Calculated properties

Crystal & Space group & Theory & Remark & Result \\
\hline
Nb4O5 & Cmmm & DFT-r2SCAN & - & first-step aluminum uptake by weight of starting material 4.0 % \\
hexagonal TiB2 (0001) on a tetragonal CaMoO4 (101) substrate & - & r2SCAN+rVV10 & - & shortest interatomic distance across the interface 2.01 Å; interface dipole Δ 2.37 eV \\
interface between Ba3Hf and a-Al2O3 & - & r2SCAN with HSE06 band edges & a learned potential made the glass; doubtful & hole barrier height 5.08 eV \\
Im-3m Na(110) on Pm-3m TiRe(100), fit 2 & - & r2SCAN+rVV10 & - & work of separation (WoS) 1.72 J/m²; shortest interatomic distance across the interface 3.10 Å; work function of Na minus that of TiRe -1.74 eV \\
interface of Al0.875In0.125N with AlN, strained to AlN (0001) & - & HSE06 with spin–orbit coupling & - & conduction band step from Al0.875In0.125N to AlN 0.869 eV; calculated band gap Eg of Al0.875In0.125N 4.46 eV; calculated band gap Eg of AlN 5.64 eV \\
interface of MgTe0.1875Se0.8125 with Mg0.375Zn0.625Se, strained to InP (001) & - & HSE06 with spin–orbit coupling & - & conduction band step from MgTe0.1875Se0.8125 to Mg0.375Zn0.625Se -0.374 eV; valence band step from Mg0.375Zn0.625Se to MgTe0.1875Se0.8125 0.0285 eV; calculated band gap Eg of MgTe0.1875Se0.8125 2.87 eV; calculated band gap Eg of Mg0.375Zn0.625Se 2.52 eV \\
Ni(111) on Sr-ended SrHfO3(010) (orthorhombic perovskite structure) & - & r2SCAN+rVV10 & this method failed a lab check: a work of adhesion's change between two substrates & interfacial cleavage energy 1.27 J/m²; adhesion work (no more than twice the surface energy of the metal) 1.27 J/m²; wetting angle θ 119 deg \\
NaCl-type NdTe (100) on top of ferroelectric orthorhombic ZrO2 (100) & - & r2SCAN+rVV10 with HSE06 band edges & this method failed a lab check: a barrier's change between two metals on one substrate; 4f levels left out & electron barrier height 0.852 eV; hole barrier height 4.65 eV \\
BeSnAsP & No. 9 & HSE06 with spin-orbit coupling where it matters, over all directions & - & electron effective mass m* 0.34 m₀ \\
I4/mmm XeF2(110) on P42/mnm MgF2(100) & - & r2SCAN+rVV10 & - & work of separation (WoS) 0.297 J/m²; shortest interatomic distance across the interface 2.09 Å; interface dipole Δ -1.38 eV \\
tetragonal Hf3Si2 (110) on a rhombohedral SnSb2Te4 (0001) substrate & - & r2SCAN+rVV10 & - & shortest interatomic distance across the interface 2.69 Å; interface dipole Δ -0.386 eV \\
W/In2AsP (001) stack & - & DFT-r2SCAN & - & interfacial energy γ 1.43 J/m² \\